Within r2SCAN+U, the huntite-type LaFe3(BO3)4 (11-23) surface (3 O termination above B, from the bulk band edges) is found to have a conduction band minimum below the vacuum level of 4.1 eV.
Within HSE06, the MgIn2SnAs4 (101) surface (I-42m, tetragonal) (half a plane of Mg termination above As, from the bulk band edges) is found to have a conduction band minimum below the vacuum level of 4.2 eV.
Within r2SCAN+U, the CoMnV4O12 (010) surface (P1, triclinic) (O (out of VO) termination above V (out of VO) and O, from the bulk band edges) is found to have a conduction band minimum below the vacuum level of 5.8 eV.
the Rb4P21I (010) surface (Cmcm, orthorhombic) (half a plane of Rb termination above P, from the bulk band edges) was studied in r2SCAN+rVV10, where its conduction band minimum below the vacuum level equals 2.9 eV.